DFT results

- rhombohedral Rb4Y3InO8 (space group R-3m): r2SCAN shifted to the HSE06 gap onset of direct absorption at 1 per μm 4.50 eV, theoretical onset above band gap 0.19 eV, onset of direct absorption at 10 per μm 5.42 eV, direct absorption at 589 nm 0.00 per μm, efficiency of an ideal solar cell 0.5 μm thick by direct absorption 0.0 %
- Sr4FeIrO8 (space group Cmmm): r2SCAN+U volume 13.8 Å³ per atom